{"compound": "hexagonal Laves phase Os2La", "system": "geometry optimized at the r²SCAN level", "method": "r2SCAN with spin–orbit coupling + Boltzmann transport with a constant mean free path", "remark": "not checked against measurements", "transverse orbital magnetoresistance Δρ/ρ at Bλ = 100 T nm (averaged over three axes) [%]": 1.4, "transverse orbital magnetoresistance Δρ/ρ at Bλ = 1000 T nm (averaged over three axes) [%]": 44, "longitudinal orbital MR ratio [ρ(B) − ρ(0)]/ρ(0) at Bℓ = 100 T nm, three-axis mean [%]": 0.35, "longitudinal orbital MR ratio [ρ(B) − ρ(0)]/ρ(0) at Bℓ = 1000 T nm, three-axis mean [%]": 8.7}
{"compound": "polar orthorhombic ZrO2 (space group 29) with cation-site La at 6.25% and compensating O vacancies on 1.56% of the O sublattice", "system": "σ = 0, Zr30La2O63 SQS (one configuration), lowest path found for P reversal of 32 f.u., no constraint on the path", "method": "HSE06 on r2SCAN+rVV10 geometries", "computed energy gap (at the transition state) [eV]": 5.2}
{"compound": "isolated neutral H–P atom pair", "system": "lowest state found, referenced to the free atoms", "method": "scalar-relativistic Hartree-Fock", "remark": "not checked against measurements", "interatomic potential at 0.05 Å [eV]": 3138.6, "interatomic potential at 0.07 Å [eV]": 2021.1, "interatomic potential at 0.1 Å [eV]": 1218.8, "interatomic potential at 0.125 Å [eV]": 862.8, "interatomic potential at 0.15 Å [eV]": 638.1, "interatomic potential at 0.2 Å [eV]": 383.6}
{"compound": "unpassivated MgO(100) surface", "system": "etch step *OH + *OH → *O + H2O(g) (H2O forming from OH and a neighbouring OH; once the site has reacted with 2 HBr), periodic slab with a lateral area of 1.41 nm²", "method": "r2SCAN+rVV10", "remark": "the initial surface may have a lower form", "vacuum-referenced highest occupied eigenvalue of the slab prior to the step [eV]": -6.78, "lowest unoccupied orbital energy of the initial slab on the absolute vacuum scale [eV]": -3.00}
{"compound": "bare Cu(110) following iodine adsorption, 1.4 × 10¹⁴ cm⁻² I added", "system": "lateral cell area of 0.72 nm²", "method": "rev-vdW-DF2//r2SCAN+rVV10", "remark": "r2SCAN+rVV10 missed its lab check on level shifts", "electronic work function [eV]": 4.62, "work function change relative to the unmodified surface [eV]": -0.10}
{"compound": "(20-21) twin grain boundary in WC-structured TaN", "method": "LAK + Landauer transport", "remark": "the same calculation in r2SCAN missed its lab check on pure metals' clean boundaries; a lower structure may exist; sensitive to the cell, as the crystal has few channels", "area-specific resistance [fΩ m²]": 105, "mean electron reflectance [%]": 74.3, "area-normalized Landauer conductance [×10¹⁵ S/m²]": 0.007055}
{"compound": "one Ru atom on a free-standing 1H-WSe2 sheet with an isolated W vacancy", "method": "rev-vdW-DF2 on r2SCAN+rVV10 geometries", "remark": "not checked against measurements; the saddle is unconfirmed; leaving the opening costs more", "penetration barrier through the sheet from the most stable site [eV]": 5.64}
{"compound": "dried amorphous SiO2, with strained, exposed Si and 1.4 free OH per nm²", "system": "reaction Si3H8 → SiH(SiH3)2* + H* (opening one of the surface's Si-O bonds), 1.45 nm² cell, gas at 10 Pa", "method": "transition-state theory on optB88-vdW//r2SCAN+rVV10", "remark": "r2SCAN+rVV10 missed its lab check on sticking probabilities; one patch of a glass that a learned potential made; the slab has a lower form", "Arrhenius activation energy of the reaction from the adsorbed state at 250 °C [eV]": 0.55, "log10 of the forward rate constant from the adsorbed state (s⁻¹) at 250 °C": 6.4, "log10(k_rev/s⁻¹) at 250 °C": -3.0, "log₁₀ of the forward reaction rate per surface site (s⁻¹) at 250 °C, back reaction ignored": 0.0}